DFT results

Formula & Symmetry & System & Theory & Remark & Result \\
\hline
the 180° domain wall on (10-10) in wurtzite Al0.750In0.250N & - & the zigzag inversion boundary IDB*, one random arrangement of 216 sites & r2SCAN+rVV10 & not checked against measurements & wall energy 241 mJ/m²; mean barrier for the wall to move one step, held flat 556 mJ/m² \\
gas-phase dissociation RhCp(CO)2 → RhCp(CO) + CO & - & - & ωB97M-V//ωB97X-D3(BJ) & not checked against measurements; far from the other functionals; a ground state's spin is unsure & bond dissociation energy at 0 K 2.13 eV \\
Ir(acac)3* + O* → Ir(CH$_3$C(O)CC(CH$_3$)O)(acac)2* + OH* on Ir(111) & - & acac: acetylacetonate & optB88-vdW//rev-vdW-DF2 & this method puts whole depositions too far uphill & reaction energy (each species adsorbed separately) -0.65 eV \\
H-covered 4H-SiC(000-1) & - & neutral S atom on C's site, 0.98 nm² cell & r2SCAN+rVV10 & its k-points omit Γ, so the gap may be too wide; the dopant has lost some of that site's bonds & highest occupied level of the slab (with S in the top atomic layer, relative to vacuum) -4.46 eV; lowest unoccupied level of the slab (with S in the top atomic layer, relative to vacuum) -1.86 eV \\
rutile SnO$_2$(110), hydroxylated with 4.7 terminal OH/nm² and 4.7 bridging OH/nm² & - & reaction O-H* + In(NMe2)3 → O-In(NMe2)2* + HNMe2 (first ligand exchange), surface supercell of 1.29 nm² & r2SCAN+rVV10 & not checked against measurements; sensitive to the slab's thickness & reaction energy (from the separated reactants to the separated products) -1.32 eV; reaction energy (from the separated reactants to the adsorbed products, before desorption) -2.63 eV; desorption energy of the gaseous product 1.32 eV \\
an isolated pair of neutral Ca and Cs atoms & - & lowest electronic state found, relative to the separate atoms & scalar-relativistic r2SCAN & not checked against measurements & interaction energy (0.6 Å apart) 1057.8 eV; interaction energy (0.7 Å apart) 637.8 eV; interaction energy (0.8 Å apart) 412.6 eV; interaction energy (0.9 Å apart) 280.6 eV; interaction energy (1 Å apart) 194.8 eV; interaction energy (1.1 Å apart) 134.7 eV \\
substitutional O at a site 0.7 Å below the Ru(10$\bar{1}$0) surface & - & optimized geometry has O off its nominal site & RPBE on rescaled rev-vdW-DF2 geometries & the same calculation in rev-vdW-DF2 missed its lab check on pure metals; metastable, as the impurity lies lower away from the site & substitution energy (O taken from gaseous H2O minus H2, Ru returned to solid Ru) 1.47 eV; segregation energy (from the like site 4.6 Å deep, negative if this site is favored) -2.54 eV \\
Co–ligand bond scission in Co(CH$_3$NC(CH$_2$)NCH$_3$)* forming Co* and CH$_3$NC(CH$_2$)NCH$_3$* on CoSi$_2$(111) with Si termination & - & - & optB88-vdW//rev-vdW-DF2 & this method puts whole depositions too far uphill & reaction energy (each species adsorbed separately) -0.30 eV \\
cubic copper (Cu) & Fm$\bar{3}$m, No. 225 & free-standing (111) slab, 0.62 nm thick,, 3-atomic-layer slab, ordered H adsorption on the top side at a coverage of 9 × 10¹⁴ atoms/cm² & RPBE on rescaled r2SCAN geometries & this method missed its lab check on elements' work functions & work function (mean of the top and bottom faces) 4.61 eV \\
t-phase ZrO$_2$ (P42/nmc) with 3.12% Ca (cation-site basis) and 1.56% compensating O vacancies (O-site basis) & - & epitaxially strained to the (111) plane of the polar phase at +1% biaxial strain, in its own lowest-energy orientation, single Zr$_{31}$CaO$_{63}$ SQS & r2SCAN+rVV10 & - & density 5.904 g/cm³; effective polar phonon frequency 198 cm-1 \\
an isolated pair of neutral I and Ta atoms & - & lowest electronic state found, spin-unrestricted & scalar-relativistic r2SCAN & spin-contaminated, so the true ground state's may differ & net number of unpaired spins (0.45 Å apart) 0.00; net number of unpaired spins (1.5 Å apart) 0.00; net number of unpaired spins (1.6 Å apart) 0.00; net number of unpaired spins (1.8 Å apart) 0.00; net number of unpaired spins (2 Å apart) 0.00 \\
regular Si-N bond near the interface of Si3N4 on Si(001) & - & 0.5 Å into the Si from interface 1, total charge 0, reaction: Si-N + H2O → Si-OH + H-N & r2SCAN+rVV10 & one path at one site in one model; the start is hardly a minimum; not checked against measurements & forward barrier 0.01 eV; reaction energy (final less initial state) -0.58 eV \\
F on O's site in amorphous In-Ga-Zn oxide (In:Ga:Zn = 1:1:4) & - & at an O site originally bonded to Ga at 1.82 Å, Zn at 1.89 Å, Zn at 1.92 Å, Fermi level at the conduction band minimum, against ½F2 and ½O2 & DFT-r2SCAN & a learned potential made the glass; not checked against measurements; one site in one model & formation energy (charge +1) -0.83 eV \\
CoSi & P213 & Rh on Si's site & RPBE & it's magnetic in only some functionals & local magnetic moment of the Rh defect atom along the cell's 0.00 μB \\
reaction H$_2$O(a) → OH(a) + H(a) on RhSi(011) in the MnP structure with Si termination (axes b < a < c) & - & - & RPBE//rev-vdW-DF2 & - & activation barrier from the adsorbed reactant 0.37 eV; energy of the transition state relative to the gas-phase reactant 0.10 eV \\
scission of surface-bound CH$_2$OH into surface-bound CH$_2$ and OH on the Si/Ti termination of Ti$_5$Si$_3$(0001) & - & - & optB88-vdW//rev-vdW-DF2 & the same calculation in rev-vdW-DF2 missed its lab check; the program warned about an electronic state & activation barrier from the adsorbed reactant 0.11 eV \\
β-Si$_3$N$_4$(0001) surface with 6.0 NH$_2$ and 6.0 NH groups per nm² & - & etch step (*N)2(*NH)Si(NH2) + HF(g) → (*N)(*NH)SiF(NH2) + *NH (HF breaking the Si-N back bond (to *N)), cell area 1.50 nm² & RPBE//r2SCAN+rVV10 & not checked against measurements & adsorption energy before reaction (negative if bound) -0.50 eV \\
InP (F-43m) with S on 3.7% of the P sites (7.3×10²⁰ cm⁻³) & - & periodic array of neutral dopants, at the undoped r2SCAN+rVV10 lattice, no spin-orbit coupling & LAK on r2SCAN geometries & the same calculation in HSE06 missed its lab check; the sampled k-points may miss some valleys & rise of the absorption edge (undoped host with as many electrons in jellium) 0.917 eV; optical effective mass (undoped host with as many electrons in jellium) 0.302 m_e; unscreened plasma energy (undoped host with as many electrons in jellium) 1.82 eV \\
cleavage of chain-like *C6 into *CCCC and *C2 on the (110) facet of Mo & - & chain-C6: a chain of bare carbon atoms & RPBE//rev-vdW-DF2 & not checked against measurements & reaction energy (each species adsorbed separately) -0.91 eV \\
monoclinic HZO (HfZrO$_4$) & Pc, No. 7 & C$_{O}$-C$_{O}$ pair, polar orthorhombic phase, Hf and Zr in alternate (001) planes, charge +2, at a 3-fold site of O, C1 symmetry, atom: one of the defect's two C, with 1 C, 2 Hf and 1 Zr as neighbours & DFT-r2SCAN & - & single-atom (Einstein) wavenumber (stiffest axis, with all other atoms held) 1356 cm-1; single-atom (Einstein) wavenumber (middle axis, with all other atoms held) 583 cm-1; single-atom (Einstein) wavenumber (softest axis, with all other atoms held) 349 cm-1 \\
an isolated pair of neutral Ge and Rb atoms & - & lowest electronic state found, relative to the separate atoms & scalar-relativistic r2SCAN & not checked against measurements & interaction energy (1.3 Å apart) 44.84 eV; interaction energy (1.4 Å apart) 30.63 eV; interaction energy (1.5 Å apart) 21.02 eV; interaction energy (1.6 Å apart) 14.48 eV; interaction energy (1.8 Å apart) 6.916 eV; interaction energy (2 Å apart) 3.226 eV \\
[PO(OH)$_3$](aq) & - & tetrahedral configuration, multiplicity 1 & ωB97M-V/SMD//B3LYP-D4 with 12 explicit outer waters & - & mean total intrinsic atomic orbital charge on the outer waters 0.21 e \\
α-cristobalite SiO2(101) with 4.9 single silanols per nm² & - & C atom (in C9H24HfN3; bonded to 3 H and N; one of 3 alike) of the adsorbed product of the step O-H* + Hf(NEtMe)4 → O-Hf(NEtMe)3* + HNEtMe, coverage 0.61 per nm² & r2SCAN on r2SCAN+rVV10 geometries & the product may have lower forms & Bader charge of C (ground state) 0.36 e; Bader charge of C (with the core hole, counting its charge) -0.79 e; adsorbate's gain of Bader electrons with the core hole (which overstates the charge transfer) 0.09; range of the initial-state C 1s shifts over the like atoms (highest less lowest) 0.34 eV \\
product complex of the gas-phase protolysis IrF6 + HN(CH3)2 → Ir(N(CH3)2)F5 + HF & - & quartet electronic state & ωB97X-D3(BJ) & - & Ir-F distance (bond that the reaction breaks) 3.61 Å; Ir-F Mayer bond order (bond that the reaction breaks) 0.03; H-N distance (bond that the reaction breaks) 2.76 Å; H-N Mayer bond order (bond that the reaction breaks) 0.00; Ir-N distance (bond that the reaction forms) 2.01 Å; Ir-N Mayer bond order (bond that the reaction forms) 0.73 \\